DFT results

* In$_{2}$Ni (101) in I4/mcm, #140, 8.4 Å thick film: DFT-PBE mean nearest-neighbor separation 2.643 angstrom, distance between the top and bottom atomic planes of the slab 7.116 angstrom, closest atom–atom distance 2.594 angstrom